Calculated properties

crystal & space group & system & method & remark & result \\
\hline
chlorine-passivated germanium (001) surface with 2×1 periodicity & - & reaction GeH4(g) + Cl* → H* + GeH3Cl(g) (exchange with a surface group; the two bonds swap partners) at a surface Sn atom next to Ge, 2.56 nm² cell & transition-state theory on RPBE//r2SCAN+rVV10 & not checked against measurements & decadic logarithm of the rate per available site in 1/s, from the gas phase over the barrier, at 1 Torr and 300 °C -13.9; decadic logarithm of the rate per available site in 1/s, from the gas phase over the barrier, at 1 Torr and 400 °C -11.4; decadic logarithm of the rate per available site in 1/s, from the gas phase over the barrier, at 1 Torr and 500 °C -9.6 \\
wurtzite GaN & P63mc & Ge on N's site, charge +2, spin 3/2, about C3v symmetry, nucleus: Ga with 3 N at 1.90 Å and 1 Ge at 2.41 Å, 2.41 Å from the atom with the most spin & DD-PBE0 on HSE06 geometries & the isotropic part lacks core polarization & isotropic hf interaction constant a of ⁶⁹Ga -55.7 MHz; dipolar hyperfine coupling T(⁶⁹Ga) (A∥ = A$_{iso}$ + 2T) 15.1 MHz \\